Simulation summary

orthorhombic tungsten diphosphide, (010)-oriented surface, 22.3 Å thick | PBEsol | mean nearest-neighbor separation 2.270 Å | film thickness (nucleus to nucleus) 21.30 Å | closest atom–atom distance 2.146 Å